DFT results

amorphous Si3N4 with 4.3×10¹⁴ cm⁻² NH2 and 4.3×10¹⁴ cm⁻² NH, reaction N-H* + AlHMe2 → N-AlMe2* + H2 (AlHMe2 = hydridodimethylaluminium), 1.16 nm² surface unit cell by rev-vdW-DF2//r2SCAN+rVV10 (remark: r2SCAN+rVV10 missed its lab check on barriers; a higher saddle may lie on the way; its edge-sharing tetrahedra may be unusually reactive; one patch of a glass that a learned potential made; the slab has a lower form) -> activation barrier (from the adsorbed state) 0.69 eV, transition-state energy (relative to the separated reactants) -1.01 eV
wurtzite BeO, Mo replacing Be by DFT-HSE06 -> zero phonon line (hole capture at charge 0) 5.27 eV, relaxation energy (hole capture at charge 0) 1.11 eV, mean phonon energy (hole capture at charge 0) 105 meV, lower bound on the Huang Rhys factor (hole capture at charge 0) 10.5, classical barrier to nonradiative capture (hole capture at charge 0) 3.93 eV, emission peak if radiative (hole capture at charge 0) 4.17 eV
the reaction Ti(NH2)Br3* → TiBr3* + NH2* on N/Ti-terminated TiN(100) by optB88-vdW//rev-vdW-DF2 (remark: the same calculation in rev-vdW-DF2 missed its lab check) -> activation barrier from the adsorbed reactant 1.70 eV
bare W(110) slab, reaction C6H13S* → C6H13* + S* at a full inhibitor layer of hexanethiol (bound by HexSH → C6H13S* + ½ H2; 6.1 per nm²), 1.48 nm² surface unit cell by rev-vdW-DF2//r2SCAN+rVV10 (remark: r2SCAN+rVV10 missed its lab check on layers' densities and losses; the products may lie far above their lowest places; the reference surface relaxed to a lower form) -> reaction energy (to the adsorbed products) -0.08 eV
gas-phase dissociative electron attachment e⁻ + Zr(NH2)2(NMe2)2 → Zr(NH2)(NMe2)2⁻ + NH2 by r2SCAN-D4//ωB97X-D3(BJ) (remark: not checked against measurements) -> thermochemical threshold energy at 0 K 4.01 eV
SiMe4 adsorbed on α-quartz SiO2(0001) with 9.7 geminal silanols per nm², coverage 0.70 per nm², intact by RPBE-D3//r2SCAN+rVV10 (remark: the same calculation in r2SCAN+rVV10 missed its lab check) -> adsorption energy (negative if bound) -0.32 eV
second intermediate in the aqueous cleavage of the In-O bond of [In(OH)3-OSi(OH)3]⁻ (a cluster model of a silicate of In) by HCl, 3 further explicit waters, etchant at 1 mol/L, its parts already together, a path on which the metal first binds the new group; at this point: with the bond whole and a new group other than water on the metal by ωB97M-V/SMD//B3LYP-D4 -> In-O Wiberg bond order (bond to the leaving group) 0.20, intrinsic atomic orbital charge on the central In 1.45 e, intrinsic atomic orbital charge on the leaving O -0.89 e, In-Cl Wiberg bond order (new bond) 0.62
the reaction cyclo[CH(SiI2)CHCHCHCH]* → cyclo[CH(SiI)CHCHCHCH]* + I* on Si-terminated MnP-type RhSi(011) (axes b < a < c) by r2SCAN+rVV10//rev-vdW-DF2 (remark: the same calculation in rev-vdW-DF2 missed its lab check) -> activation barrier from the adsorbed reactant 0.27 eV
p(2×1)-O/Mo(110) (0.5 ML, threefold hollow), surface Mo atom (bonded to O and 10 Mo, and to Cl of the adsorbate; 1.1 Å below the adsorbate-free surface's top heavy atom; one of 2 alike) beside intact adsorbed HfCl4, θ = 0.89 nm⁻² by PBEsol ΔSCF on r2SCAN+rVV10 geometries (remark: its lab check passed, but had no case like this; at best metastable, as a reacted form is lower) -> core-level Mo 3d5/2 binding energy (from the Fermi level, calibrated to one measured line) 227.97 eV, core-level Mo 3d5/2 binding-energy shift (relative to the substrate's own line) 0.08 eV
Cl on O's site in amorphous In-Ga oxide (In:Ga = 3:1), at an O site originally bonded to Ga at 1.89 Å, Ga at 1.98 Å, In at 2.15 Å, In at 2.45 Å, Fermi level at the conduction band minimum, against ½Cl2 and ½O2 by HSE06 (relaxed in HSE06) (remark: a learned potential made the glass; not checked against measurements; one site in one model) -> formation energy (charge +1) 2.14 eV
intermediate of the gas-phase silylation Rh(CH2CHCHCH2)Cp + SiH4 → Rh(CH2CHCHCH2)(SiH3) + CpH, singlet, whose only reacting bonds are the old Rh-C and the new Rh-Si, off the path by PW6B95-D3(BJ)//ωB97X-D3(BJ) (remark: not checked against measurements) -> enthalpy at 298 K relative to the separated reactants -15.6 kJ/mol
isolated slab with 6 metal-atom layers built from bulk P42/nmc HfO2 in the (110) orientation, Miller indices referred to a 3.6 × 3.6 × 5.2 Å cell, 1 H2O adsorbed per 26 Å² surface cell on each side by r2SCAN+rVV10 (remark: not checked against measurements; it may have no barrier to the lower form; sensitive to the arrangement of H; only metastable) -> magnitude of the difference between its faces' vacuum levels 0.03 eV